Calculated properties

At the r2SCAN+rVV10 level, C9H13NOS2 (P21/m) shows a bulk modulus of 12 GPa.

At the r2SCAN+U level, BaV(BO3)2 (R-3, no. 148) shows a bulk modulus of 107 GPa.

At the r2SCAN level, intermetallic Hf6CoIn2 (P-62m, no. 189) shows a bulk modulus of 118 GPa.

According to r2SCAN, NaPO3 (P-1, no. 2) has a bulk modulus of 49 GPa.

According to r2SCAN, CaIr3Ga2 (P6/mmm) has a bulk modulus of 173 GPa.

According to r2SCAN+rVV10, Ba3Bi2Te2S4 (R-3m, no. 166) has a bulk modulus of 37 GPa.

At the r2SCAN level, MgPd4Zn2Ge (P4/mmm) shows a bulk modulus of 140 GPa.

According to r2SCAN, iridium platinum boride (IrPt3B2) (C2/m, no. 12) has a bulk modulus of 257 GPa.

At the r2SCAN level, YAgSb2 (P4/nmm) shows a bulk modulus of 70 GPa.

At the r2SCAN level, intermetallic Mg5GaSn (P4/mmm, no. 123) shows a bulk modulus of 47 GPa.

According to r2SCAN, Na2GeS3 (P21/c, no. 14) has a bulk modulus of 21 GPa.

At the r2SCAN level, barium ruthenium oxide (Ba2Ru7O18) (P-1, no. 2) shows a bulk modulus of 134 GPa.

According to r2SCAN, intermetallic La12Ni6Ag (Im-3, no. 204) has a bulk modulus of 38 GPa.

At the r2SCAN level, tantalum vanadium carbide (Ta2VC2) (C2/m, no. 12) shows a bulk modulus of 258 GPa.

At the r2SCAN level, strontium palladium zinc phosphide (Sr3Pd2Zn2P4) (P-3m1, no. 164) shows a bulk modulus of 77 GPa.

According to r2SCAN, intermetallic HfZnIn2 (P4/mmm, no. 123) has a bulk modulus of 96 GPa.

According to r2SCAN+rVV10, CrMo2Se4S2 (Pc, no. 7) has a bulk modulus of 49 GPa.

At the r2SCAN level, Ag3AsO4 (C2/c) shows a bulk modulus of 74 GPa.

According to r2SCAN, Cr6AlP (Pm-3) has a bulk modulus of 98 GPa.

At the r2SCAN+U level, Mn2HfTaO8 (Cmmm) shows a bulk modulus of 203 GPa.

According to r2SCAN, intermetallic CaLa2Cu3 (P4/mmm, no. 123) has a bulk modulus of 48 GPa.

According to r2SCAN, Ti3Co4Sn (P4/mmm) has a bulk modulus of 165 GPa.

At the r2SCAN level, La2MgAg4In3 (P-4m2) shows a bulk modulus of 66 GPa.

According to r2SCAN, intermetallic SrAgAl3 (I4mm, no. 107) has a bulk modulus of 64 GPa.

According to r2SCAN+U, Mn3GeO4 (Pmn21, no. 31) has a bulk modulus of 85 GPa.

At the r2SCAN level, intermetallic ScPd5 (Cmmm, no. 65) shows a bulk modulus of 167 GPa.

According to r2SCAN, vanadium chromium silicide (VCr2Si) (P42/mmc, no. 131) has a bulk modulus of 171 GPa.

According to r2SCAN, LaAgCu2F8 (I-4) has a bulk modulus of 53 GPa.

At the r2SCAN level, scandium molybdenum arsenide (Sc6MoAs2) (P-62m, no. 189) shows a bulk modulus of 85 GPa.

According to r2SCAN, Y2MoO3(SeO3)3 (P-1, no. 2) has a bulk modulus of 82 GPa.

According to r2SCAN, titanium chromium germanide (Ti4Cr2Ge5) (Ibam, no. 72) has a bulk modulus of 120 GPa.

According to r2SCAN, intermetallic Sc4Ag2AuIn (R-3m, no. 166) has a bulk modulus of 92 GPa.